DFT results

compound & system & theory & remark & shortest Al–F bond length [Å] & maximum Al–F bond length [Å] & shortest Al–O bond length [Å] & maximum Al–O bond length [Å] & bond length between surface Al and adsorbate C [Å] \\
\hline
amorphous Al2O3 with 7.2 F per nm² & surface Al atom (bonded to 2 F and 2 O, and to C of the adsorbate; 1.0 Å below the adsorbate-free surface's top heavy atom) beside intact adsorbed InMe3, coverage 0.90 per nm² & r2SCAN+rVV10 & one small patch, and a learned potential made the glass; the surface is metastable, as it has a lower form; at best metastable, as a reacted form is lower; a bond of the surface opens & 1.75 & 1.94 & 1.76 & 1.91 & 2.03 \\